Simulation summary

* Zr atom at the [1-100]-axis symmetric tilt grain boundary on the (11-21) plane of hcp Ru, solute on the Ru site 1.9 Å away from the interface plane, boundary area of 0.84 nm² per solute atom: DFT (r2SCAN) (remark: this method missed its lab check) segregation energy from a substitutional site in bulk Ru (negative if bound) -0.34 eV
* wurtzite-type Ga0.67Sc0.33N(0001) capacitor with Si-terminated NiSi2(111) electrodes at zero bias, 8 cation planes thick, ordered alloy with zigzag chains of the rarer cation, fluorite-type NiSi2 strained to fit the film, abrupt single-domain model, at the interface that the polarization points away from: r2SCAN+rVV10 (remark: not checked against measurements) areal density of contacts from the film's Sc to the electrode's Si 5.9 per nm², shortest length of contacts from the film's Sc to the electrode's Si 2.82 Å, mean length of contacts from the film's Sc to the electrode's Si 3.02 Å, areal density of contacts from the film's Sc to the electrode's Ni 1.2 per nm², shortest length of contacts from the film's Sc to the electrode's Ni 3.30 Å, mean length of contacts from the film's Sc to the electrode's Ni 3.30 Å